Calculated properties

Pm-3m TbZn(110) on P42/mnm Ti2N(110) / r2SCAN+rVV10 / interfacial work of separation: 2.81 J m⁻² / d_min (film–substrate): 2.48 Å / contact potential difference Φ(TbZn) − Φ(Ti2N): 0.0566 eV
Ba4Sb2O(001) [I4/mmm] covered by HfO2(010) [Pbca] / r2SCAN+rVV10 / interfacial work of separation: 1.09 J m⁻² / d_min (film–substrate): 2.51 Å / interfacial dipole energy: 1.29 eV
Al0.5625Ga0.4375Sb/InP0.625Sb0.375 interface (substrate: Al0.5625Ga0.4375Sb(001)) / HSE06 + SOC / conduction band step from Al0.5625Ga0.4375Sb to InP0.625Sb0.375: -0.893 eV / valence band step from InP0.625Sb0.375 to Al0.5625Ga0.4375Sb: 0.165 eV / theoretical band gap of Al0.5625Ga0.4375Sb: 1.24 eV / theoretical band gap of InP0.625Sb0.375: 0.511 eV
BaTi0.5Ge0.5O3/LaScO3 interface (substrate: YScO3(001)) / a dielectric-dependent hybrid + SOC (remark: this method failed a lab check: barrier for electrons) / conduction band step from BaTi0.5Ge0.5O3 to LaScO3: 1.95 eV
TiNiSn(110) [F-43m] covered by Nb(110) [Im-3m] / r2SCAN+rVV10 / d_min (film–substrate): 2.58 Å / interfacial dipole energy: 0.237 eV
ScN(100) [Fm-3m] on TlBiTe2(10-14) [R-3m] / r2SCAN+rVV10 with HSE06 band edges / valence band step from TlBiTe2 to ScN: -0.202 eV / conduction band step from TlBiTe2 to ScN: 0.525 eV
4H-SiC–Ba0.7La0.3O1.15 interface / r2SCAN (remark: a learned potential made the glass) / dielectric film density: 5.26 g/cm³ / ion-clamped dielectric constant of the insulator: 3.66
CuGaS2(101) [I-42d] covered by Ba2TiO4(001) [P2_1/c], lattice match 2 / r2SCAN+rVV10 / interfacial work of separation: 0.882 J m⁻² / d_min (film–substrate): 1.83 Å / interfacial dipole energy: -2.83 eV
BaCu2O2(001) [I4_1/amd] on Si(110) [Fd-3m], lattice match 3 / r2SCAN+rVV10 with HSE06 band edges / valence band step from Si to BaCu2O2: -1.53 eV / conduction band step from Si to BaCu2O2: -0.0663 eV
Ga2Te5(100) [I4/m] covered by CaF2(111) [Fm-3m] / r2SCAN+rVV10 / interfacial work of separation: 0.205 J m⁻² / d_min (film–substrate): 3.16 Å / interfacial dipole energy: 0.0265 eV
Fd-3m Ge(100) on F-43m ErNiSb(100) / r2SCAN+rVV10 with HSE06 band edges (remark: 4f levels left out) / valence band step from ErNiSb to Ge: 0.164 eV / conduction band step from ErNiSb to Ge: 0.438 eV
Sr2TiO4(001) [I4/mmm] covered by NbRu(101) [P4/mmm] / r2SCAN+rVV10 (remark: this method failed a lab check: work of separation) / interfacial work of separation: 1.71 J m⁻²